| Crystal | Space group | Functional | Result |
|---|---|---|---|
| rhombohedral CaBeAsH | R-3m | r²SCAN | mean Bader basin volume (Ca) 13.3 Å³; mean Bader basin volume (Be) 2.8 Å³; mean Bader basin volume (As) 35.6 Å³; mean Bader basin volume (H) 11.1 Å³ |
| orthorhombic ordered Ba0.5Sr3.5MnTi3O12 | Amm2 | r²SCAN+U | mean Bader basin volume (Ba) 19.6 Å³; mean Bader basin volume (Sr) 15.3 Å³; mean Bader basin volume (Mn) 6.7 Å³; mean Bader basin volume (Ti) 6.6 Å³; mean Bader basin volume (O) 12.2 Å³ |
| monoclinic SrSb3Se6 | P21/m | r²SCAN+rVV10 | mean Bader basin volume (Sr) 18.8 Å³; mean Bader basin volume (Sb) 22.5 Å³; mean Bader basin volume (Se) 32.3 Å³ |
| monoclinic Rb2H2Te | C2/c | r²SCAN+rVV10 | mean Bader basin volume (Rb) 31.9 Å³; mean Bader basin volume (H) 10.9 Å³; mean Bader basin volume (Te) 65.2 Å³ |
| monoclinic NaLaMgWO6 | C2/m | r²SCAN | mean Bader basin volume (Na) 8.7 Å³; mean Bader basin volume (La) 17.2 Å³; mean Bader basin volume (Mg) 4.5 Å³; mean Bader basin volume (W) 8.6 Å³; mean Bader basin volume (O) 13.5 Å³ |
| monoclinic La3Rh2Ir | C2/m | r²SCAN | mean Bader basin volume (La) 22.6 Å³; mean Bader basin volume (Rh) 26.2 Å³; mean Bader basin volume (Ir) 28.9 Å³ |
| tetragonal Y2TiRh4Ge3 | P-4m2 | r²SCAN | mean Bader basin volume (Y) 15.4 Å³; mean Bader basin volume (Ti) 11.0 Å³; mean Bader basin volume (Rh) 20.9 Å³; mean Bader basin volume (Ge) 16.9 Å³ |
| orthorhombic FeSeO4 | Pmn21 | r²SCAN+U | mean Bader basin volume (Fe) 10.1 Å³; mean Bader basin volume (Se) 8.1 Å³; mean Bader basin volume (O) 13.7 Å³ |
| Sc4CuAg | F-43m | r²SCAN | mean Bader basin volume (Sc) 14.5 Å³; mean Bader basin volume (Cu) 29.3 Å³; mean Bader basin volume (Ag) 30.2 Å³ |
| tetragonal Ti5SiSb2 | I4/mcm | r²SCAN | mean Bader basin volume (Ti) 12.3 Å³; mean Bader basin volume (Si) 20.2 Å³; mean Bader basin volume (Sb) 28.3 Å³ |
| Nb12PtAl3 | Pmmm | r²SCAN | mean Bader basin volume (Nb) 17.4 Å³; mean Bader basin volume (Pt) 23.1 Å³; mean Bader basin volume (Al) 15.4 Å³ |
| tetragonal Ca3YMg4 | P4/mmm | r²SCAN | mean Bader basin volume (Ca) 18.2 Å³; mean Bader basin volume (Y) 25.6 Å³; mean Bader basin volume (Mg) 40.7 Å³ |
| orthorhombic InF3 | Cmcm | r²SCAN | mean Bader basin volume (In) 11.1 Å³; mean Bader basin volume (F) 16.2 Å³ |
| rhombohedral Cu3ScS3 | R-3 | r²SCAN | mean Bader basin volume (Cu) 12.3 Å³; mean Bader basin volume (Sc) 10.2 Å³; mean Bader basin volume (S) 22.2 Å³ |
| triclinic MoO3 | P-1 | r²SCAN | mean Bader basin volume (Mo) 9.0 Å³; mean Bader basin volume (O) 14.6 Å³ |
| CmP5 | P21/m | r²SCAN | mean Bader basin volume (Cm) 20.7 Å³; mean Bader basin volume (P) 21.0 Å³ |
| rhombohedral Y4RuCu2In | R-3m | r²SCAN | mean Bader basin volume (Y) 16.5 Å³; mean Bader basin volume (Ru) 31.1 Å³; mean Bader basin volume (Cu) 23.4 Å³; mean Bader basin volume (In) 32.1 Å³ |
| orthorhombic Sr2RhCu3 | Fmmm | r²SCAN | mean Bader basin volume (Sr) 19.4 Å³; mean Bader basin volume (Rh) 28.3 Å³; mean Bader basin volume (Cu) 21.4 Å³ |
| monoclinic Ba5P2 | C2/c | r²SCAN+rVV10 | mean Bader basin volume (Ba) 38.9 Å³; mean Bader basin volume (P) 41.5 Å³ |
| monoclinic Ca2Sc3S6 | C2/m | r²SCAN | mean Bader basin volume (Ca) 13.1 Å³; mean Bader basin volume (Sc) 10.4 Å³; mean Bader basin volume (S) 29.7 Å³ |
| In4SnTe3 | I4/mcm | r²SCAN+rVV10 | mean Bader basin volume (In) 25.9 Å³; mean Bader basin volume (Sn) 25.3 Å³; mean Bader basin volume (Te) 36.6 Å³ |
| hexagonal Y3Ni13B2 | P6/mmm | r²SCAN | mean Bader basin volume (Y) 13.9 Å³; mean Bader basin volume (Ni) 12.9 Å³; mean Bader basin volume (B) 7.8 Å³ |
| 6H-Ba3InIr2O9 | - | r²SCAN | mean Bader basin volume (Ba) 22.1 Å³; mean Bader basin volume (In) 10.6 Å³; mean Bader basin volume (Ir) 11.2 Å³; mean Bader basin volume (O) 12.4 Å³ |
| monoclinic LaRh3As2 | C2/m | r²SCAN | mean Bader basin volume (La) 20.0 Å³; mean Bader basin volume (Rh) 17.3 Å³; mean Bader basin volume (As) 16.7 Å³ |
| tetragonal Rh2GaSn | P4/mmm | r²SCAN | mean Bader basin volume (Rh) 16.9 Å³; mean Bader basin volume (Ga) 11.3 Å³; mean Bader basin volume (Sn) 15.9 Å³ |
| tetragonal FrAgO | I4/mmm | r²SCAN+rVV10 | mean Bader basin volume (Fr) 39.5 Å³; mean Bader basin volume (Ag) 26.8 Å³; mean Bader basin volume (O) 14.8 Å³ |
| rhombohedral Mg4Pt2Cu | R-3m | r²SCAN | mean Bader basin volume (Mg) 6.2 Å³; mean Bader basin volume (Pt) 39.1 Å³; mean Bader basin volume (Cu) 18.0 Å³ |
| monoclinic Sr3In3Ga | C2/m | r²SCAN | mean Bader basin volume (Sr) 22.8 Å³; mean Bader basin volume (In) 42.2 Å³; mean Bader basin volume (Ga) 29.2 Å³ |
| rhombohedral Rb2MgVBr6 | R-3m | r²SCAN+U+rVV10 | mean Bader basin volume (Rb) 29.5 Å³; mean Bader basin volume (Mg) 5.7 Å³; mean Bader basin volume (V) 12.0 Å³; mean Bader basin volume (Br) 37.1 Å³ |
| tetragonal Mg5Pd4Al4 | I4/m | r²SCAN | mean Bader basin volume (Mg) 6.8 Å³; mean Bader basin volume (Pd) 36.5 Å³; mean Bader basin volume (Al) 11.0 Å³ |
| hexagonal Ca2YNi6Zn9 | P6/mmm | r²SCAN | mean Bader basin volume (Ca) 13.4 Å³; mean Bader basin volume (Y) 15.1 Å³; mean Bader basin volume (Ni) 15.4 Å³; mean Bader basin volume (Zn) 15.8 Å³ |
| orthorhombic MgGaO(BO3) | Pnma | r²SCAN | mean Bader basin volume (Mg) 4.6 Å³; mean Bader basin volume (Ga) 7.1 Å³; mean Bader basin volume (B) 1.5 Å³; mean Bader basin volume (O) 13.1 Å³ |